Computed values

amorphous SiO₂ with an OH coverage of 4.1 nm⁻², etch step (*O)2SiF(OH) + HF(g) + H2O(g) → (*O)2SiF2 + H2O(g) + H2O(g) (HF replacing OH, with H2O as the proton's relay), site with one Si atom initially bonded to one F (1.59 Å) and three O (1.59, 1.61, 1.63 Å), 1.45 nm² surface cell
functional: ωB97M-V//r2SCAN+rVV10
remark: r2SCAN+rVV10 missed its lab check on barriers; one patch of a glass that a learned potential made; one site of one small amorphous model; the products lie above the transition state; the reference surface relaxed to a lower form; the saddle covers only part of the step; the surface is metastable, as it has a lower form
Ea from the adsorbed state: 0.58 eV
ETS relative to the separated reactants: -0.64 eV
overall activation barrier including product desorption (maximum energy increase from any state to a subsequent one): 1.10 eV

aqueous cleavage of the Ge-O bond of GeH2(GeH3)-OH (a cluster model of germanium) by F⁻, 3 additional explicit H₂O, etchant at 1 mol L⁻¹, alternative pathway (associative) rather than the lowest found
functional: ωB97M-V/SMD//B3LYP-D4
remark: this method missed its lab check; rough, as a constrained structure stands in for a saddle
activation free energy at 25 °C (largest rise from the reactants or any earlier minimum): 86.2 kJ mol⁻¹

Si(100)-2×1 surface saturated with H–Si–Si–OH dimers, all oriented the same way within a row, F atom (bonded to Hf; one of 4 alike) of intact adsorbed HfF4, θ = 0.85 nm⁻²
functional: PBEsol ΔSCF on r2SCAN+rVV10 geometries
remark: its lab check passed, but had no case like this
F 1s core ionization energy (relative to the vacuum level of the surface with no adsorbate, calibrated using one experimental peak): 689.41 eV

bare W(110) slab, Mo(CO)6 adsorbed on a full inhibitor layer of pyrrole (bound by pyrrole → C4H4N* + ½ H2; 4.7 per nm²), less one molecule per cell,, surface cell area 1.48 nm²
functional: r2SCAN+rVV10
remark: not checked against measurements
molecular adsorption energy (negative if bound): -0.93 eV

Ru in P6₃/mmc, nitrogen displaced off-center from the ruthenium lattice site
functional: DFT (r2SCAN)
remark: not checked against measurements
defect formation energy relative to the lowest-energy N site: 1.81 eV

the gas-phase dissociation GaH3(NH3) → GaH3 + NH3
functional: ωB97M-V//ωB97X-D3(BJ)
remark: not checked against measurements
BDE(0 K): 0.80 eV

Pt(111) with 3.7 O/nm² on the terrace, etch step *PtO + *O → PtO2(g) (the Pt is an adatom, and takes O from the terrace), 1.07 nm² supercell
functional: r2SCAN+rVV10
remark: not checked against measurements; its electronic state is in doubt; the path was followed in a higher electronic state
energy change of the surface reaction up to the adsorbed products, without desorption: -0.23 eV
desorption energy of the volatile product: 2.59 eV

Co cluster with 2 atoms on θ-TaN(0001), the next N sites being fully occupied by NH, not reacted with the substrate
functional: DFT-PBEsol
remark: the same calculation in r2SCAN+rVV10 missed its lab check; rests on an intact structure that is metastable against reacting with the surface; an idealized termination
energy of the heaped or upright form less the flat-lying form: -0.57 eV

amorphous In-Ga-Zn oxide (In:Ga:Zn = 3:1:1), O atom (bonded to 2 In, 1 Ga and 1 Zn; 2.79 Å from the defect) at an O vacancy holding one H (charge -1; as H on metal; the missing O was bonded to 2 In and 1 Zn; nearest metals In at 1.6 Å, In at 2.1 Å, In at 2.2 Å, Zn at 2.6 Å and Zn at 3.1 Å)
functional: DFT (r2SCAN)
remark: such values missed their lab check; a learned potential made the glass; it may ionize in a larger cell; metals trap two of the electrons, and in HSE06 such forms are almost never as stable as charge +1
electric quadrupole coupling constant C_Q of the O-17 nucleus: -2.16 MHz
asymmetry parameter η of the electric field gradient tensor: 0.53

monoclinic ZrO₂ in P2₁/c, silicon at the zirconium position, spin magnetic moments of 1 and 0 μB in charge states -1 and -2, respectively
functional: DD-r2SCAN + one-dimensional multiphonon theory with HSE06 coupling
remark: a lower electronic state was found; such values missed their lab check badly, and real capture can be far faster
direct MPE electron capture cross section at room temperature (initial charge -1): 1.9e-16 cm²

2H-WS₂, tantalum at the tungsten position, 2H polytype, at the measured lattice, charge -1, atom: W with 6 S at 2.40 to 2.41 Å, 3.2 Å from the defect
functional: HSE06 ΔSCF on r2SCAN geometries
remark: such values missed their lab check, which had only other elements
binding-energy shift of the W 4f photoemission peak from its position in the defect-free material: -0.55 eV

bixbyite In2O3 in Ia-3, Al on In's site, charge +1, spin 1/2, on the In site with 6 O at a mean 2.19 Å, about C2 symmetry, nucleus: In with 6 O at 2.12 to 2.34 Å, 2.34 Å from the atom with the most spin, mean of 2 alike
functional: DD-PBE0 on HSE06 geometries
indium-115 quadrupole coupling constant eQV_zz/h: 217 MHz
site spin magnetisation (Voronoi-cell integration): -0.004 electrons

gas-phase dissociation ZnH(OtBu)⁻ → ZnH + OtBu⁻
functional: ωB97M-V//ωB97X-D3(BJ)
remark: not checked against measurements; the ion is at best metastable
dissociation energy (T = 0 K): 1.91 eV

amorphous AlN, reaction Al-N + H2 → Al-H + H-N of one molecule with one Al-N bond, at one 1.97 Å bond picked as typical, with the attacked Al bonded to 4 N, and the leaving N to 4 Al at angles of 89°, 107° and 112° to the bond
functional: rev-vdW-DF2 on r2SCAN+rVV10 geometries
remark: the same calculation in r2SCAN+rVV10 missed its lab check on reaction energies; a learned potential made the glass; other bonds change too; the search is unsure in glasses with a metal
ΔrE relative to the infinitely separated molecule and glass, negative if exoergic: 0.98 eV

0.781 at.% Tl-substituted Ge (Fd-3m, impurity density 3.4×10²⁰ cm⁻³), periodic arrangement of neutral dopant atoms, undoped bulk r2SCAN cell dimensions, without spin-orbit coupling, E_CBM evaluated at L
functional: DFT (r2SCAN)
remark: the same calculation in HSE06 missed its lab check
increase in the optical gap ΔEg,opt (undoped host, rigid bands, equal hole density): 0.421 eV
optical effective mass of the undoped host at the same hole concentration in the rigid-band approximation: 0.267 mₑ
unscreened plasma energy of the undoped host in the rigid-band approximation at the same hole concentration: 1.33 eV

gaseous Mn2(C4H14NSi2)4 (C4H14NSi2 has SMILES C[SiH](C)[N-][SiH](C)C), from the crystal with space group P-1, 1 formula unit per primitive cell
functional: r2SCAN on an unrelaxed geometry taken from a crystal
remark: the crystal's bond lengths may be wrong, to judge by measurements
energy of the S = 5 state relative to the broken-symmetry S = 0 state: 24.0 kJ/mol
energy of the broken-symmetry S = 1 state relative to the broken-symmetry S = 0 state: 146.0 kJ/mol
energy of the S = 4 state relative to the broken-symmetry S = 0 state: 165 kJ/mol
energy of the S = 3 state relative to the broken-symmetry S = 0 state: 218 kJ/mol
energy of the S = 2 state relative to the broken-symmetry S = 0 state: 364 kJ/mol
energy of the S = 0 state relative to the broken-symmetry S = 0 state: 664 kJ/mol

(0001) surface of β-Si₃N₄ covered by 6.0 NH₂ and 6.0 NH per nm², reaction N-H* + Si2Cl6 → N-Si(SiCl3)Cl2* + HCl (first ligand exchange; SiCl3 = trichlorosilyl), 1.50 nm² supercell
functional: RPBE//r2SCAN+rVV10
remark: r2SCAN+rVV10 missed its lab check on barriers; other bonds change too
activation energy of the reverse reaction starting from the adsorbed products: 1.29 eV
effective energy barrier including the desorption step (largest climb from any state to any later state): 1.53 eV

cubic GaAs, chromium interstitial
functional: DFT (r2SCAN)
remark: a lower state may be missing
no. of unpaired e⁻ (charge +1): 5
on-site magnetic moment of Cr in the +1 charge state, integrated over the PAW sphere: 3.58 μ_B

MoOBr₄ in P1̄
functional: RPBE//rev-vdW-DF2
remark: not checked against measurements; has imaginary modes
formation enthalpy (from solid Mo and O₂ gas and Br₂ gas): -0.76 eV/atom

the reaction Al(C2H5)(CH3)* → Al(C2H5)* + CH3* on Al-terminated Al3Ta(110)
functional: rev-vdW-DF2
remark: this method missed its lab check; the saddle has no imaginary mode on a rigid slab
ETS − EIS, with the adsorbed reactant as initial state: 0.36 eV

gaseous SnMeEt, name: ethyl(methyl)tin
functional: binary-encounter-Bethe (BEB) theory on Hartree-Fock orbitals with an ωB97M-V threshold
remark: not checked against measurements
maximum total electron-impact ionization cross section: 13.4 Å²
electron energy at which the ionization cross section peaks: 64 eV

Ga-O bond breaking by OH⁻(aq) in Ga₂O₃ modeled as a GaF₂(H₂O)-OGa(OH)₂(H₂O) cluster, microsolvated by 3 additional H2O, c(etchant) = 1 mol/L, bond hydrolysis
functional: ωB97M-V/SMD//B3LYP-D4
remark: this method missed its lab check; the change with temperature is unreliable; the metal has fewer neighbors than in many solids, so may react far more easily than its film; the metal may hold too few waters; ωB97M-V's barriers on metals are below measured ones; forms with a further bridge, which can be much lower, were left out
activation free energy at 80 °C (largest rise from the reactants or any earlier minimum): 31.3 kJ mol⁻¹
log10 of the reaction rate per bond in 1/s from the Eyring equation at 80 °C with 1 M etchant: 8.2

amorphous Al₂O₃ with 7.2 OH/nm², tricarbonyl(cycloheptatriene)molybdenum adsorbed on a full inhibitor layer of acetylacetone (enol) (bound by Hacac + OH* → C5H7O2* + H2O; 3.6 per nm²), 1.11 nm² slab cell, gas phase at 10 Pa
functional: transition-state theory on ωB97M-V//r2SCAN+rVV10
remark: not checked against measurements; one patch of a glass that a learned potential made; the slab has a lower form; with estimated vibrations
log10 of the equilibrium site occupancy (fraction of sites) by the intact molecule at 250 °C, neglecting reactions: -7.4

CdS in F4̄3m, 1/6[112̄](111) slip, glide-set slip
functional: DFT (r2SCAN)
remark: not checked against measurements
γus (normal relaxation only): 613 mJ/m²
fractional slip displacement at the energy maximum, relaxed only along the plane normal: 0.5
τ_max (relaxed only along the normal): 8.51 GPa
generalized stacking fault energy (GSFE) at the end of the slip path, relaxed only normal to the fault plane: -9.7 mJ/m²